amorphous 2:1:3 indium-gallium-zinc oxide, O atom (bonded to 2 In and 2 Zn; 2.84 Å from the defect) at interstitial H (charge +1; as a hydroxyl; nearest metals In at 2.5 Å, Zn at 2.6 Å, In at 2.6 Å, Zn at 2.7 Å and Zn at 2.8 Å) by HSE06 on r2SCAN geometries (remark: such values missed their lab check; a learned potential made the glass) -> ¹⁷O quadrupole coupling constant (C_Q) -3.49 MHz
amorphous In2O3 (a-In2O3), O atom (bonded to 4 In at 2.13 to 2.35 Å), pristine, quenched model 5 by HSE06 on r2SCAN geometries (remark: such values missed their lab check; a learned potential made the glass) -> ¹⁷O quadrupole coupling constant (C_Q) -1.48 MHz
amorphous oxide of Ga and Zn in the atomic ratio 1:1, O atom (bonded to 2 Ga and 2 Zn; 3.14 Å from the defect) at an O vacancy with one H 2.5 Å away (charge -1; as H on metal; the missing O was bonded to 1 Ga and 2 Zn; the metals nearest to the vacant site are Ga at 1.6 Å, Zn at 1.7 Å, Zn at 2.2 Å, Ga at 2.9 Å and Ga at 3.3 Å) by r2SCAN (remark: such values missed their lab check; a learned potential made the glass; metals trap two of the electrons; the sign means little, as η is near 1) -> ¹⁷O quadrupole coupling constant (C_Q) 2.97 MHz, electric-field-gradient (EFG) asymmetry η 0.95
amorphous InGaZnO4 (a-InGaZnO4), O atom (bonded to 3 In; 3.62 Å from the defect) at an O vacancy holding one H (charge -1; as H on metal; the missing O was bonded to 3 In and 1 Zn; nearest metals In at 1.7 Å, Zn at 1.7 Å, In at 2.1 Å, In at 2.5 Å and Ga at 3.6 Å) by HSE06 on r2SCAN geometries (remark: such values missed their lab check; a learned potential made the glass; it may ionize in a larger cell; metals trap two of the electrons, and in HSE06 such forms are almost never as stable as charge +1) -> ¹⁷O quadrupole coupling constant (C_Q) 5.24 MHz
amorphous oxide of In and Zn in the atomic ratio 1:2, O atom (bonded to 1 In and 3 Zn; 3.24 Å from the defect) at interstitial H (charge -1; as H on metal; nearest metals Zn at 1.8 Å, In at 2.0 Å, Zn at 2.8 Å, Zn at 3.0 Å and In at 3.0 Å) by LAK on r2SCAN geometries (remark: such values missed their lab check; a learned potential made the glass; usually not the lowest form at this charge) -> ¹⁷O quadrupole coupling constant (C_Q) -1.70 MHz
amorphous In-Ga oxide (In:Ga = 1:5), O atom (bonded to 3 Ga; 3.72 Å from the defect) at interstitial H (charge -1; as H on metal; nearest metals Ga at 1.6 Å, Ga at 1.7 Å, Ga at 2.7 Å, Ga at 3.1 Å and Ga at 3.1 Å) by LAK on r2SCAN geometries (remark: such values missed their lab check; a learned potential made the glass; usually not the lowest form at this charge) -> ¹⁷O quadrupole coupling constant (C_Q) 5.80 MHz
amorphous oxide of In and Zn in the atomic ratio 5:1, O atom (bonded to 4 In; 3.66 Å from the defect) at interstitial H (charge -1; as H on metal; nearest metals In at 1.8 Å, In at 2.2 Å, In at 2.8 Å, In at 3.0 Å and In at 3.3 Å) by HSE06 on r2SCAN geometries (remark: such values missed their lab check; a learned potential made the glass; the structure isn't a minimum in HSE06; usually not the lowest form at this charge) -> ¹⁷O quadrupole coupling constant (C_Q) 3.63 MHz
amorphous 3:1:1 indium-gallium-zinc oxide, O atom (bonded to 2 In and 1 Ga; 3.88 Å from the defect) at interstitial H (charge -1; as a hydroxyl; nearest metals In at 2.6 Å, Zn at 2.8 Å, In at 2.8 Å, In at 2.9 Å and In at 3.0 Å) by r2SCAN (remark: such values missed their lab check; a learned potential made the glass; it may ionize in a larger cell; metals trap two of the electrons, and in HSE06 such forms are almost never as stable as charge +1; includes a lasting rearrangement of the glass) -> ¹⁷O quadrupole coupling constant (C_Q) 5.13 MHz, electric-field-gradient (EFG) asymmetry η 0.15
amorphous 3:1:2 indium-gallium-zinc oxide, O atom (bonded to 1 In, 1 Ga and 1 Zn; 3.06 Å from the defect) at an O vacancy with one H 2.1 Å away (charge -1; as H on metal; the missing O was bonded to 3 In; the metals nearest to the vacant site are In at 1.8 Å, In at 2.1 Å, In at 2.5 Å, In at 3.7 Å and In at 3.7 Å) by HSE06 on r2SCAN geometries (remark: such values missed their lab check; a learned potential made the glass; the structure isn't a minimum in HSE06; it may ionize in a larger cell; metals trap two of the electrons, and in HSE06 such forms are almost never as stable as charge +1) -> ¹⁷O quadrupole coupling constant (C_Q) -4.66 MHz
amorphous oxide of Ga and Zn in the atomic ratio 1:5, O atom (bonded to 1 Ga and 2 Zn at 1.81 to 1.98 Å), pristine, quenched model 6 by r2SCAN (remark: such values missed their lab check; a learned potential made the glass) -> ¹⁷O quadrupole coupling constant (C_Q) 3.90 MHz, electric-field-gradient (EFG) asymmetry η 0.18
amorphous In-Zn oxide (In:Zn = 1:5), O atom (bonded to 1 In and 3 Zn at 1.96 to 2.23 Å), defect-free, quenched sample 3 by HSE06 on r2SCAN geometries (remark: such values missed their lab check; a learned potential made the glass) -> ¹⁷O quadrupole coupling constant (C_Q) -2.95 MHz
amorphous 1:4:1 indium-gallium-zinc oxide, O atom (bonded to 3 Ga; 3.51 Å from the defect) at interstitial H (charge -1; as a hydroxyl; nearest metals Ga at 2.3 Å, Ga at 2.4 Å, Ga at 2.6 Å, Ga at 2.7 Å and Ga at 2.8 Å) by HSE06 on r2SCAN geometries (remark: such values missed their lab check; a learned potential made the glass; metals trap two of the electrons, and in HSE06 such forms are almost never as stable as charge +1; includes a lasting rearrangement of the glass) -> ¹⁷O quadrupole coupling constant (C_Q) 3.64 MHz
amorphous oxide of In and Ga in the atomic ratio 2:1, O atom (bonded to 3 In; 2.59 Å from the defect) at an O vacancy holding two H (charge 0; as two H on metals; the missing O was bonded to 1 In and 2 Ga; nearest metals Ga at 2.0 Å, Ga at 2.1 Å, In at 2.4 Å, In at 2.9 Å and Ga at 3.6 Å) by r2SCAN (remark: such values missed their lab check; a learned potential made the glass) -> ¹⁷O quadrupole coupling constant (C_Q) 5.97 MHz, electric-field-gradient (EFG) asymmetry η 0.25
amorphous 1:1:2 indium-gallium-zinc oxide, O atom (bonded to 2 In and 2 Zn; 3.69 Å from the defect) at an O vacancy with one H 2.1 Å away (charge -1; as H on metal; the missing O was bonded to 2 Ga and 1 Zn; the metals nearest to the vacant site are Ga at 1.4 Å, Ga at 1.4 Å, Zn at 2.1 Å, In at 3.1 Å and Zn at 3.1 Å) by LAK on r2SCAN geometries (remark: such values missed their lab check; a learned potential made the glass; metals trap two of the electrons, and in HSE06 such forms are almost never as stable as charge +1) -> ¹⁷O quadrupole coupling constant (C_Q) -2.57 MHz
amorphous oxide of Ga and Zn in the atomic ratio 1:2, O atom (bonded to 1 Ga and 2 Zn; 2.96 Å from the defect) at an O vacancy holding one H (charge -1; as H on metal; the missing O was bonded to 1 Ga and 3 Zn; nearest metals Zn at 1.8 Å, Zn at 1.9 Å, Zn at 1.9 Å, Ga at 2.3 Å and Zn at 3.2 Å) by r2SCAN (remark: such values missed their lab check; a learned potential made the glass; metals trap two of the electrons, and in HSE06 such forms are almost never as stable as charge +1) -> ¹⁷O quadrupole coupling constant (C_Q) 5.02 MHz, electric-field-gradient (EFG) asymmetry η 0.44
amorphous 5:1:6 indium-gallium-zinc oxide, O atom (neighbours Zn at 1.87 Å (which has 4 O), In at 2.04 Å (5 O), In at 2.16 Å (6 O); 2.88 Å from the defect) at an O vacancy holding one H (charge -1; as H on metal; the missing O was bonded to 3 In and 1 Ga; nearest metals In at 2.2 Å, In at 2.6 Å, Ga at 2.7 Å, In at 2.8 Å and In at 3.3 Å) by r2SCAN (remark: such values missed their lab check; a learned potential made the glass; it may ionize in a larger cell; metals trap two of the electrons, and in HSE06 such forms are almost never as stable as charge +1; the sign means little, as η is near 1) -> ¹⁷O quadrupole coupling constant (C_Q) 3.37 MHz, electric-field-gradient (EFG) asymmetry η 0.96